Calculations on MgZnCoF6 (P-31c) (temp. 300 K) with r²SCAN+U yield a median free path ℓ of the phonons that carry heat of 23 nm, a median group speed of heat-conducting phonon modes of 2.9 km/s and a median relaxation time τ of the heat carriers of 7.0 ps.